Calculated properties

crystal  space group  method  ΔH_f [eV atom⁻¹]  experimental value
LaPt  P63/mmc  DFT-r2SCAN  -1.2  LaPt (Cmcm): formation enthalpy = -199 kJ/mol, or -1.03 eV/atom (298 K, high temperature calorimetry)
monoclinic Ni3ZrO5  P21/c, No. 14  r2SCAN+U  -2.0  -